r²SCAN+rVV10 gives N5 Ta4 (I4/m, No. 87) a shear modulus of 187 GPa and a modulus of elasticity of 468 GPa.
r2SCAN predicts that B2 FeCo has a shear modulus of 119 GPa and a modulus of elasticity of 297 GPa.
r2SCAN gives O1 Ti3 Zn1 (Pm3̄m, No. 221) a shear modulus of 55 GPa and a modulus of elasticity of 147 GPa.
r2SCAN gives Al8 Co1 Sc2 (P4/mmm, No. 123) a shear modulus of 79 GPa and a modulus of elasticity of 189 GPa.